Calculated properties

According to r2SCAN, K2Pb2Se3 [C2/m] (remark: without LO-TO splitting) has a highest optical phonon frequency at Γ of 162 cm^-1.

At the PET-MAD-S 1.6 (machine-learned potential) level, ZrTiMo2Si2 (zirconium titanium molybdenum silicide) [P4mm, tetragonal] (remark: without LO-TO splitting) shows a highest optical phonon frequency at Γ of 387 cm^-1.

At the r2SCAN level, LiCa2AgBr6 (lithium calcium silver bromide) [R3, rhombohedral] (under uniaxial strain of +4.5% in the [1-100] direction) (remark: without LO-TO splitting) shows a highest optical phonon frequency at Γ of 227 cm^-1.

At the PET-MAD-S 1.6 (machine-learned potential) level, NbTi2AlB (niobium titanium aluminum boride) [P4/mmm, tetragonal] (in the unit cell of HfTi2AlB) (remark: without LO-TO splitting) shows a highest optical phonon frequency at Γ of 690 cm^-1.

At the r2SCAN level, Hf2Ti2C (hafnium titanium carbide) [P-3m1, trigonal] (in the unit cell of Hf2Ti2O) (remark: without LO-TO splitting) shows a highest optical phonon frequency at Γ of 601 cm^-1.

At the MACE-MPA-0 (machine-learned potential) level, the Co-Pd-Pt compound Co2PdPt5 [I4/mmm, tetragonal] (remark: without LO-TO splitting) shows a highest optical phonon frequency at Γ of 225 cm^-1.

At the PET-OMAD-S (machine-learned potential) level, RbKZn2Sb2 (rubidium potassium zinc antimonide) [P-3m1, trigonal] (remark: without LO-TO splitting) shows a highest optical phonon frequency at Γ of 204 cm^-1.

At the PBEsol level, Mg2LaAs2 [P-3m1] (remark: without LO-TO splitting) shows a highest optical phonon frequency at Γ of 275 cm^-1.